Calculated properties

[harmonic transition-state theory on r2SCAN+rVV10//rev-vdW-DF2] the reaction AlH3(N(CH3)3)* → AlH3* + N(CH3)3* on Mo(110) (remark: the same calculation in rev-vdW-DF2 missed its lab check on barriers; the barrier may be too low, as DFT didn't follow the whole path; it probably has a faster way to split): log10 of the forward rate constant in s⁻¹ at 200 °C = -2.2, log10 of the forward rate constant in s⁻¹ at 300 °C = 0.4, log10 of the forward rate constant in s⁻¹ at 400 °C = 2.3, 300 °C reverse rate constant per site at unit coverages, log10(k/s⁻¹) = 5.3, log10 of the reactive sticking coefficient at 300 °C = 0.0
[PBE0-D3(BJ)//ωB97X-D3(BJ)] gas-phase dissociative ionization e⁻ + GeH2(NMe2)2 → GeH2(NMe2)⁺ + NMe2 + 2 e⁻ (remark: not checked against measurements): thermochemical threshold at 0 K = 9.32 eV
[transition-state theory on rev-vdW-DF2//r2SCAN+rVV10] clean (0001) facet of Ru, reaction RuCpEt(CO)2 → C9H9O2Ru* + H* (by C-H scission; RuCpEt(CO)2 = dicarbonyl(cyclopentadienyl)(ethyl)ruthenium) at a full inhibitor layer of butanethiol (bound by BuSH → C4H9S* + ½ H2; 5.7 per nm²), surface cell area 1.57 nm², p = 10 Pa (remark: not checked against measurements; from a constrained structure, not a true saddle; the final products' energy is unknown; the inhibitors move aside, over an unknown barrier; with estimated vibrations): log10 of the net rate per site in s⁻¹ at 150 °C, for this reaction in the absence of competing ones = -63.6, log10 of the net rate per site in s⁻¹ at 250 °C, for this reaction in the absence of competing ones = -52.1, log10 of the net rate per site in s⁻¹ at 350 °C, for this reaction in the absence of competing ones = -44.2
[RPBE on r2SCAN+rVV10 geometries] one Ca atom on free-standing monolayer 1H-MoS2 with two S vacancies, one in each face and as close as they can be (remark: not checked against measurements): cross-layer diffusion barrier starting at the landing site = 6.21 eV
[HSE06] missing Si atom close to the HfO2/Si(001) heterointerface, 4-fold Si-coordinated site in Si, 3.1 Å away from interface 1, where the upper Si(001) face meets HfO2 (remark: one site in one model; includes a wider rearrangement of the stack; the carrier is trapped on other atoms nearby; this method missed its lab check): disproportionation energy U_eff for 2 D^q → D^(q+1) + D^(q−1), q = 0 = 0.46 eV
[r2SCAN-D4//ωB97X-D3(BJ)] gaseous CoHI(CO)2(NO) (remark: spin-contaminated): relative energy of the triplet state (singlet taken as zero) = 118.4 kJ mol⁻¹
[ωB97M-V/C-PCM//B3LYP-D4] aqueous Ge–Si oxidation reaction between H2O2 and the GeH(SiH3)F–SiH3 molecular cluster model of SiGe, pathway other than the lowest located, oxidation via two or more elementary steps, 3 additional waters treated explicitly, 1 molar etchant (remark: this method missed its lab check; ωB97M-V's barriers for Ge and SiGe are far above those from measured etch rates): Gibbs free energy barrier at 25 °C (largest rise from the reactants or any preceding minimum) = 107.5 kJ mol⁻¹
[rev-vdW-DF2] the reaction Ti(NH3)CpCl3* → TiCpCl3* + NH3* on N/Ti-terminated TiN(100) (remark: this method puts whole depositions too far uphill): reaction energy with each species adsorbed separately = 0.06 eV
[r2SCAN+rVV10] amorphous TiO2 surface bearing 4.1 OH groups per nm², reaction O-H* + Ru(tmm)(CO)3 → O-Ru(CO)3(tmm·H)* (Ru(tmm)(CO)3 = tricarbonyl(trimethylenemethane)ruthenium) at a full inhibitor layer of butanethiol (bound by BuSH + OH* → C4H9S* + H2O; 2.7 per nm²), less one molecule per cell,, 1.46 nm² of surface per supercell (remark: one patch of a glass that a learned potential made): reacting H–C bond distance at the saddle point = 1.31 Å, reacting Ru–O bond distance at the saddle point = 3.13 Å, reacting O–H bond distance at the saddle point = 1.43 Å, reacting Ru–C bond distance at the saddle point = 2.40 Å
[HISS] monoclinic HfO2 (space group P21/c), point defect As_Hf, net magnetization 1 μB (q = 0), 0 μB (q = -1) (remark: one charge is never the lowest (negative U); such barriers missed their lab check, and real ones can be far lower): classical barrier to electron trapping by the defect in charge state 0, from configuration-coordinate curves = 1.23 eV, E_b (Marcus), electron capture, q = 0 = 1.76 eV
[r2SCAN+rVV10] tris(N,N'-diisopropylformamidinato)indium adsorbed on α-cristobalite SiO2(101) with 4.9 single silanols per nm², molecularly adsorbed at 0.61 per nm²: min. d(H···N), H-bond with surface O-H as the donor = 1.71 Å, maximum change in In–N bond length upon adsorption = 0.052 Å, maximum change in C–N bond length upon adsorption = 0.025 Å
[HSE06 on r2SCAN geometries] amorphous InGaZnO4, O atom (of a hydroxyl; neighbours Ga at 1.89 Å (which has 4 O), Zn at 2.03 Å (4 O); H at 0.984 Å; 0.98 Å from the defect) at interstitial H (charge +1; as a hydroxyl; nearest metals Ga at 2.3 Å, Ga at 2.4 Å, Zn at 2.6 Å, Zn at 2.6 Å and Ga at 2.9 Å) (remark: such values missed their lab check; a learned potential made the glass): ¹⁷O NMR quadrupolar coupling parameter C_Q = 7.65 MHz, asymmetry parameter of the nuclear quadrupole interaction = 0.37
[r2SCAN ΔSCF on HSE06 geometries] Si3N4/Si(001), N atom (bonded to 1 H at 1.01 Å and 2 Si at 1.69 to 1.70 Å; 4.4 Å into the amorphous Si3N4 from the interface) in a stack (remark: atoms' shifts narrowly missed their lab check; one small model of the interface): core-level shift (CLS) of N 1s from its mean binding energy at interior sites of the amorphous Si3N4 = 0.23 eV
[HSE06] B4 Al0.75Sc0.25N with 4.17% As occupancy of the anion site, zero external stress, random alloy modelled by one Al36Sc12N46As2 SQS, no domain walls (remark: the same calculation in r2SCAN+rVV10 missed its lab check): d33 = 11.2 pm/V, d31 = -4.2 pm/V, d15 = -2.5 pm/V, effective piezoelectric coefficient d33,f of a clamped film along c = 7.51 pm/V
[r2SCAN] asymmetric 43.2° grain boundary (5 -8 4)/(-10 -2 1) (Σ35) in L12 Zr3Al: interface excess volume per area = 0.23 Å, minimum Al-Al distance = 2.75 Å, minimum Al-Zr distance = 2.76 Å, minimum Zr-Zr distance = 2.72 Å
[transition-state theory on r2SCAN-D4//PBE0-D3(BJ)] the gas-phase reaction Sc(OMe)3 + H2O → Sc(OH)(OMe)2 + MeOH (remark: not checked against measurements; the saddle lies below the separated products; the reactants first form a complex; the barrier from the reactants' complex may be much higher; at the collision or kT/h limit): log10 of the pseudo-first-order rate constant in s⁻¹ at 100 Pa of co-reactant and 400 °C = 6.9